Simulation summary

1. CuAg3Sb4 (copper silver antimonide) [Cm, #8]: r2SCAN-L (remark: doubtful: it includes the strain energy of another functional's geometry) energy of mixing from AgSb and CuSb in the Cmcm structure 12.97 meV/atom
2. CuAgSb2 (copper silver antimonide) [Pm, #6]: PET-OMat-S (machine-learned potential) (remark: doubtful) energy of mixing from AgSb and CuSb in the Cmcm structure 29.73 meV/atom